First-principles data

| formula | space group | system | method | remark | mean electron mass [electron masses] | expt. |
|---|---|---|---|---|---|---|
| GaAl3N4 | Cm | -1% biaxial strain in the (001) plane | r2SCAN | - | 0.29 | - |
| AgBiSeTe | No. 160 | +2.4% biaxial strain parallel to (11-20) | rSCAN | doubtful: the k-points may have missed a band edge, or a crossing of bands | 0.37 | - |
| Zn<sub>3</sub>SeTe<sub>2</sub> | No. 36 | - | GLLB-SC | - | 0.10 | - |
| ScInO<sub>3</sub> | No. 12 | - | RPBE | - | 0.43 | - |
| cubic zinc monosulfide | - | +0.8% biaxial strain parallel to (001) | PBE | - | 0.18 | unstrained ZnS (zincblende, F-43m): electron mass = 0.34 m_e (average mass at zone centre) |
| GeSi<sub>2</sub>N<sub>4</sub> | No. 11 | - | PBE | - | 0.42 | - |
| CdSnO<sub>2</sub> | No. 99 | - | rev-vdW-DF2 | - | 0.38 | - |
| Se<sub>3</sub>Cl<sub>2</sub> | No. 14 | - | r2SCAN+D3(BJ) | - | 0.95 | - |